Within band alignment in G0W0 (on r2SCAN's bands), the (110) surface of Mg3CdSe4 (space group P-43m) is found to have an E_vac − E_VBM at the G0W0 level of 7.65 eV. Within r2SCAN, the (111) facet of NaBC4N4 (sodium tetracyanidoborate) (space group Fd-3m) is found to have an ionisation energy of 8.58 eV. Within r2SCAN, against HSE06's band edges, the V_O defect in monoclinic indium orthotantalate is found to have an O vacancy donor level below the CBM of 2.03 eV, a defect acceptor level above the valence band edge of 4.73 eV and a depth of the defect's deepest level from the nearer band edge of 2.03 eV. Within r2SCAN, MnTi16C8As7 (space group P-6m2) is found to have a largest site-resolved magnetic moment of 4.01 μ_B, a magnetisation μ_0M of 0.00 T, an abs(P(E_F)) of 0.00 % and a ferromagnetic stabilization energy relative to the lowest competing magnetic order of -21 meV per magnetic atom. The (110) facet of FeBe26Se27 (space group F-43m) was studied in r2SCAN, where its ionisation energy equals 5.34 eV. WGa15Se40 (space group P1) was studied in r2SCAN+rVV10 (remark: the magnetic order is undecided), where its largest site-resolved magnetic moment equals 1.50 μ_B, its magnetisation μ_0M equals 0.02 T and its ferromagnetic stabilization energy relative to the lowest competing magnetic order equals 0.0 meV per magnetic atom. Within r2SCAN, Nd2CuTe4 (space group P21) is found to have a shear modulus μ of 28 GPa and an E of 72 GPa. ZrHf15C8N8 (space group P1) was studied in r2SCAN, where its density ρ equals 12.78 g cm⁻³, its energy above the convex hull of competing phases equals 9 meV/atom, its crystal binding energy relative to isolated atoms equals 7.82 eV atom⁻¹ and its DOS at the Fermi level equals 0.20 per eV per atom.